Simulation summary

hydroxylated m-ZrO$_2$($\bar{1}$11) at a bridging OH coverage of 4.5 nm⁻², Ga atom (bonded to 3 C, and to O of the surface) of intact adsorbed GaEt3, surface concentration Γ = 0.75 nm⁻² | r²SCAN+rVV10 (remark: a bond of the surface opens) | d$_{min}$(Ga–C) 1.98 Å | Ga-C bond length (max) 2.03 Å | distance from adsorbate Ga to the bonded surface O atom 2.02 Å | height h above the top non-H atom of the adsorbate-free slab 1.9 Å